With ωB97M-V/SMD//B3LYP-D4, we obtain for HF-induced Si–H bond breaking in the silicon model cluster SiH(SiH3)F–H in water (with 3 extra explicit water molecules and 1 M etchant, via an associative route) (remark: this method missed its lab check) a Δ‡G at 25 °C (greatest increase from the reactants or any preceding local minimum) of 58.3 kJ mol⁻¹, a log10 k (Eyring, per bond, k in s⁻¹, 25 °C, 1 M etchant) of 2.6 and a log_10 of the per-bond second-order Eyring rate constant (M⁻¹ s⁻¹) at 25 °C in the dilute limit of 2.6.

Calculations on Tc on Al's site in wurtzite AlN (P63mc) (net spin 4 μB at charge 0 and 5 μB at charge -1, in a metastable form at charge 0) with HSE06 (remark: such energies were too low in their lab check) yield a vertical emission energy for recombination of a conduction band electron with the defect in charge state 0 of 1.15 eV, a vertical electron photoionization energy of the defect in charge state -1 of 2.94 eV, a classical (Franck-Condon) emission energy for radiative hole capture at charge -1 of 2.65 eV and an optical ionization energy (vertical) for hole detrapping from charge 0 of 4.45 eV.

With r2SCAN, we obtain for a near-interface Si dangling bond backed by three O, SiO2 on Si0.5Ge0.5(001) strained to Si (3.6 Å into the amorphous SiO2 from interface 2, total charge 0, reaction: Si-Cl + H2O → Si-OH + HCl) (remark: one path at one site in one model; not checked against measurements) an energy of the transition state with respect to a lone neutral passivated site and a free H2O molecule of 1.00 eV and an energy of the final configuration relative to an isolated uncharged passivated centre and one H2O molecule in vacuum of -0.34 eV.

Calculations on an In atom (bonded to 5 O; 4.00 Å from the defect) at an O vacancy (charge 0; the missing O was bonded to 3 In and 1 Zn; nearest metals Zn at 1.8 Å, In at 1.8 Å, In at 2.5 Å, In at 2.7 Å and Zn at 3.8 Å) in amorphous ternary oxide containing indium and zinc in a mole ratio of 2 to 1 with r2SCAN (remark: such values missed their lab check, which had only other elements; a learned potential made the glass) yield a ¹¹⁵In C_Q of 378 MHz and an asymmetry parameter of the nuclear quadrupole interaction of 0.48.

With r²SCAN ΔSCF on r²SCAN+rVV10 geometries, we obtain for a Cu atom (in C10H14CuO4; bonded to 2 O and C, and to 3 Cu of the surface) of the adsorbed product of the step Cu(acac)2 → Cu(acac)* + acac* on pristine Cu(111) (at a coverage of 1.14/nm²) (remark: its lab check passed, but had no case like this; the product may have lower forms; less sure for a transition metal in a compound) a Cu 2p3/2 binding energy (referenced to the Fermi level, calibrated to one measured line) of 931.87 eV, a Cu 2p3/2 binding energy shift relative to the substrate peak of -0.93 eV, an initial-state contribution to the Cu 2p3/2 core-level shift relative to the substrate peak of -1.16 eV and a core-hole screening contribution to the Cu 2p3/2 BE shift relative to the substrate signal of 0.23 eV.

With r²SCAN with semicore states, we obtain for an In atom (bonded to 5 O at 2.08 to 2.14 Å) in amorphous In2O3 (defect-free, quenched sample 7) (remark: such values missed their lab check, which had only other elements; a learned potential made the glass) a ¹¹⁵In C_Q of 238 MHz.

Calculations on an O atom (neighbours Ga at 1.84 Å (which has 4 O), Ga at 1.96 Å (5 O), In at 2.11 Å (5 O)) in non-crystalline In–Ga–Zn oxide with [In]:[Ga]:[Zn] = 1:4:1 (defect-free, melt-quenched sample 3) with LAK ΔSCF on r²SCAN geometries (remark: not checked against measurements; a learned potential made the glass) yield a ΔE_B(O 1s) with respect to the pristine-film O average of -0.36 eV.

Calculations on the gas-phase protolysis Ni(dmap)2 + CH3OH → Ni(CH3O)(dmap) + Hdmap (Hdmap: 1-dimethylamino-2-propanol, dmap: 1-dimethylamino-2-propoxide) with ωB97X-D3(BJ) yield a length of the newly formed Ni–O bond in the first product of 1.79 Å, a Ni-O Mayer BO (bond formed, product 1) of 0.89, a q_Hirshfeld(Ni) in product 1 of 0.37 e, a r(H–O) for the bond formed in the second product of 0.97 Å and a second-product Mayer bond order for the newly created H–O bond of 0.96.

With DD-PBE0 on HSE06 geometries, we obtain for the point defect Fe_La in hexagonal La2O3 (charge +1, spin 3, about Cs symmetry, nucleus: La with 7 O at 2.32 to 2.73 Å, 3.38 Å from the atom with the most spin, mean of 2 alike) (remark: hardly checked against measurements for such a metal; the isotropic part lacks core polarization) an A_iso(¹³⁹La) of 4.47 MHz and a ¹³⁹La dipolar hyperfine term A_dip (A∥ = A_iso + 2A_dip) of 0.66 MHz.

With optB86b-vdW on r²SCAN geometries, we obtain for La migration by the vacancy mechanism in Nb (Im-3m) (on Nb's site, paired with a vacancy of Nb) (remark: not checked against measurements) a migration barrier in all three dimensions of 1.43 eV, a maximum saddle-point energy of the dopant-moving jumps, with the lowest dopant–vacancy pair as zero of 1.43 eV and a vacancy–solute binding energy, positive for attraction of 1.28 eV.

With harmonic transition-state theory on RPBE//rev-vdW-DF2, we obtain for the reaction Ir(cod)(Cp)* → Ir(cyclo[CCHCHCHCH])(cod)* + H* on Ir(211) precovered with 5.5 H per nm² (1.82 nm² cell, cod: 1,5-cyclooctadiene) (remark: an adsorbate's ring lies on the surface, and has nearly left its metal; the barrier may be far too high, as the path may not begin at the reactant's lowest pose; may be too fast, as any rise to the separated fragments isn't counted; the reactant is unbound in this method, so this means little) a lg(k_fwd/s⁻¹) at 200 °C of 8.8, a lg(k_fwd/s⁻¹) at 300 °C of 9.5 and a lg(k_fwd/s⁻¹) at 400 °C of 10.0.

Calculations on the C_Al–Si_Al center in alpha-Al2O3 (R-3c, No. 167) (charge -1, spin 1/2, about C1 symmetry, nucleus: O with 1 Si at 1.63 Å and 2 Al at 1.84 to 1.85 Å, 2.48 Å from the atom with the most spin) with HSE06 yield an isotropic hyperfine parameter a for ¹⁷O of -8.15 MHz, an anisotropic ¹⁷O hyperfine coupling constant b (A∥ = a + 2b) of -3.68 MHz, an electric quadrupole interaction constant eQV_zz/h of O-17 of 4.65 MHz, a nuclear quadrupole coupling asymmetry η of 0.31, a ∫(ρ↑ − ρ↓) dV over the atom's Voronoi cell of 0.019 electrons and a s-projected spin magnetization within the atom's PAW sphere of 0.001 electrons.

With HSE06, we obtain for the Bi_Si–Si_i center in diamond cubic Si (total magnetization (μB): 1 for q = +2, 0 for q = +1, metastable minimum for q = +2) (remark: one charge is never the lowest (negative U); the pair isn't bound at some charges; such energies were too low in their lab check) a vertical emission energy for recombination of a conduction band electron with the defect in charge state +2 of 0.55 eV and an optical ionization energy (vertical) for hole detrapping from charge +2 of 0.59 eV.

With r²SCAN+rVV10//rev-vdW-DF2, we obtain for Co(iPr-amd)2 adsorbed on Si-terminated CoSi2(111) precovered with 4.0 I per nm² (1.49 nm² cell, iPr-amd: N,N'-diisopropylacetamidinate) (remark: the same calculation in rev-vdW-DF2 missed its lab check on clean surfaces; the clean surface was searched harder than the layer; may be bound too weakly, as this method favours another spin; it binds differently on the clean surface) an adsorption energy penalty vs. the clean surface (positive = weaker binding) of 1.54 eV.

Calculations on a dangling Si bond with mixed Si2O back-bonding and added S, near the interface of HfO2/SiO2 on Si(001) (0.6 Å below the upper SiO2/Si(001) interface (interface 1), in the Si) with HSE06 (remark: one site in one model; the site was built around H, so may be tight; a lower structure may be missing; not checked against measurements) yield an energy released on binding a free S atom, with the defect in charge state -1 both before and after of 4.35 eV, an E_bind (isolated S atom reference, E_F = E_V + E_g/2 of Si, > 0 if bound) of 3.56 eV and a binding energy referenced to a single S atom in vacuum (n-type limit with E_F at the Si CBM, positive for exothermic binding) of 4.12 eV.

Calculations on the band of the O-H stretch of OH bonded to Hf (one mode per cell) at the reacting site before the step O-H* + MoF6 → O-MoF5* + HF on hydroxylated (-111) surface of monoclinic HfO2 with 2.3 terminal OH/nm² and 2.3 bridging OH/nm² (1.3 nm² surface cell) with PBEsol (remark: such values missed their lab check in r2SCAN+rVV10; other bonds also changed, which the equation doesn't show) yield a harmonic frequency ω of 3704 cm⁻¹.

With r²SCAN+rVV10, we obtain for the band of the umbrella of CH3 bonded to N (2 modes per cell) at the reacting site after the step Ge-H* + SiMe3(NMe2) → Ge-NMe2* + SiHMe3 on H-terminated Ge(100)-(2×1) (one H per dimer atom) (1.3 nm² surface cell) (remark: not checked against measurements; the product may have lower forms) an IR intensity per cell with the field normal to the surface of 2.8 km/mol.

With binary-encounter-Bethe (BEB) theory on G0W0 levels//ωB97X-D3(BJ), we obtain for gaseous InMe2(OSiH3) (name: dimethyl(siloxo)indium) (remark: not checked against measurements) a peak position of the electron-impact ionization cross section of 74 eV.

With r2SCAN, we obtain for an O atom (bonded to 2 In and 1 Ga; 3.81 Å from the defect) at interstitial H (charge +1; as a hydroxyl; nearest metals Ga at 2.4 Å, In at 2.6 Å, Ga at 2.7 Å, Ga at 3.1 Å and Ga at 3.2 Å) in non-crystalline In–Ga–Zn oxide with [In]:[Ga]:[Zn] = 3:2:1 (remark: not checked against measurements; a learned potential made the glass; includes a lasting rearrangement of the glass; without the cell's charged background, about 0.2 eV higher per unit of positive charge; with the core hole its sign may differ) an initial-state O 1s core-level shift (CLS) from the mean O binding energy in the defect-free film of -0.06 eV and an initial-state ΔBE(O 1s) vs. the same atom without the defect of 0.14 eV.

With r2SCAN, we obtain for a near-interface V_O plus Cl for SiO2 on Si3N4 (in the amorphous Si3N4, 0.2 Å away from interface 1) (remark: one site in one model; a metastable level in HSE06; the defect moves or rebonds away from this site; the same calculation in HSE06 missed its lab check) a (0/-1) charge transition level above the VBM of amorphous Si3N4 of 0.90 eV.

With rev-vdW-DF2, we obtain for the bond-breaking step that turns adsorbed AlH(CH3)2F into adsorbed AlH(CH3)2 plus fluorine adatom on Al/Ru-terminated RuAl(110) (remark: the barrier may be too low, as DFT didn't follow the whole path) a d(Al–F) at the transition state for the bond being cleaved of 3.14 Å, a magnitude of the imaginary frequency at the transition state in the rigid-slab approximation of 24 cm⁻¹, a net QTAIM charge on the adsorbate in the transition state of -0.68 e and a zero-point energy contribution to the forward activation barrier of 0.00 eV.

Calculations on a surface Ti atom (bonded to 5 O, and to N of the adsorbate; 1.5 Å below the adsorbate-free surface's top heavy atom; one of 2 alike) beside intact adsorbed Hf(NMe2)4 on surface-hydroxylated anatase TiO2(001) (4.7 OH_t/nm²) (at a coverage of 0.78/nm²) with r²SCAN ΔSCF on r²SCAN+rVV10 geometries (remark: its lab check passed, but had no case like this; the real surface's full reconstruction is left out; its calibration, in a metal, may not carry over; at best metastable, as a reacted form is lower; less sure, as electrons probably drifted into a level that the hole pulls down; less sure for a transition metal in a compound) yield a Ti 2p3/2 BE (vs. E_vac of the adsorbate-free surface, one-point calibration to experiment) of 463.07 eV.

With r2SCAN, we obtain for polar orthorhombic (Pca21) Hf0.5Zr0.5O2 with Mg on 3.12% of the cation sites, compensating vacancies on 1.56% of the O sites and uncompensated vacancies on 1.56% of the O sites (stress-free, one quasi-random Zr16Hf15MgO62 cell) (remark: not checked against measurements) a tr(ε^S)/3 (static, relative) of 24.5, a mean electronic dielectric constant of 4.98, a static k value along the long a-axis at fixed strain of 21.0, an ε_b at fixed strain (static) of 26.3 and an ε_cc(0) at fixed strain, c being the polar axis of 26.2.

Calculations on the Ti_Mg–H_i center in cubic MgO (Fm-3m, No. 225) (charge -1, spin 1, about C3v symmetry, nucleus: Mg with 1 H at 1.79 Å and 6 O at 2.12 to 2.24 Å, 2.84 Å from the atom with the most spin, mean of 3 alike) with HSE06 (remark: the isotropic part lacks core polarization) yield a ²⁵Mg Fermi contact term a_iso of -0.28 MHz and a ²⁵Mg axial hyperfine parameter b (A∥ = a + 2b) of -0.30 MHz.

Calculations on CH3CH2OH on Pt(111) with rev-vdW-DF2 (remark: this method missed its lab check) yield an adsorbate binding energy (negative = attractive) of -0.68 eV and an E_form (ref. CH4(g), H2O(g), H2(g)) of 0.99 eV.

Calculations on the first intermediate in the aqueous cleavage of the Ge-Ge bond of Ge(OH)3-GeH3 (a cluster model of germanium) by HF2⁻ with NH4⁺ (3 further explicit waters, etchant at 1 mol/L, its parts already together, associative path; at this point: adduct) with B3LYP-D4/C-PCM yield a length of the Ge–Ge bond to the leaving group of 2.432 Å, a new Ge–F bond length of 2.050 Å and an entering group–reaction centre–leaving group bond angle of 87 degrees.

With HSE06, we obtain for O interstitial near the m-ZrO2(001)/a-SiO2 interface (within amorphous SiO2, 4.1 Å off interface 1, attached to 2 Si in charge state q = 0, to 2 Si in charge state q = -2) (remark: one site in one model; shallow levels aren't counted; includes a wider rearrangement of the stack; the defect moves or rebonds away from this site; its depth differs with its charge) a stable charge state with the Fermi level at the VBM of monoclinic ZrO2 of 0.00 e and a stable charge with the Fermi level at the CBM of monoclinic ZrO2 of -2 e.

With HSE06 ΔSCF on r²SCAN geometries, we obtain for an In atom (neighbours O at 2.04, 2.11, 2.16, 2.16, 2.25 and 2.36 Å; nearest metal In at 3.29 Å; 2.29 Å from the defect) at interstitial H (charge +1; as a hydroxyl; nearest metals In at 2.3 Å, In at 2.5 Å, In at 2.8 Å, In at 2.8 Å and In at 2.8 Å) in amorphous ternary oxide containing indium and gallium in a mole ratio of 2 to 1 (remark: not checked against measurements; a learned potential made the glass; without the cell's charged background, about 0.2 eV higher per unit of positive charge) a ΔE_B(In 3d) with respect to the pristine-film In average of -0.19 eV.

With ωB97M-V/SMD//B3LYP-D4, we obtain for the third transition state in the aqueous cleavage of the Ge-Ge bond of Ge(GeH3)(OH)2-GeH3 (a cluster model of germanium) by OH⁻ (4 further explicit waters, etchant at 1 mol/L, associative path; at this point: H transfer) an IAO-derived charge of the germanium center of 1.31 e and a partial charge on the leaving germanium from intrinsic atomic orbital analysis of -0.08 e.

With PBEsol on r²SCAN geometries, we obtain for diffusion of interstitial Mg in hexagonal TiB2 (P6/mmm, No. 191) (remark: not checked against measurements; may not be converged with the cell's size) a solution energy at the highest saddle point, relative to bulk Mg of 12.39 eV.

Calculations on a Ga atom (with a share of the trapped electrons; neighbours O at 1.90, 1.90, 2.23 and 2.30 Å; nearest metal Ga at 2.62 Å; 1.48 Å from the defect) at an O vacancy (charge 0; the missing O was bonded to 2 Ga and 1 Zn; nearest metals Ga at 1.5 Å, Ga at 1.5 Å, Zn at 2.3 Å, Ga at 2.9 Å and Ga at 3.3 Å) in amorphous Ga-Zn oxide (Ga:Zn = 2:1) with LAK on r²SCAN geometries (remark: such values missed their lab check; a learned potential made the glass; the sign means little, as η is near 1) yield a ⁷¹Ga quadrupolar coupling constant C_Q of 26.3 MHz and an asymmetry parameter of the nuclear quadrupole interaction of 0.92.

Calculations on InGaZnO4 (space group R3m) with 4% Si substitution on the Ga sublattice (4.9×10²⁰ cm⁻³) (gallium and zinc occupying different crystal layers, neutral dopant superlattice, r2SCAN cell parameters of the undoped host, SOC excluded) with LAK on r²SCAN geometries (remark: the same calculation in HSE06 missed its lab check) yield a theoretical band-gap change ΔE_g for jellium electron doping of the pure host to the same carrier concentration of 0.006 eV, an optical gap widening in a charged cell of the undoped host with as many extra electrons and a uniform positive background of 0.773 eV, an electron optical effective mass (undoped host, same electron concentration, jellium background) of 0.359 m_e and an unscreened plasma frequency of the undoped host with the same number of electrons in a jellium background of 1.37 eV.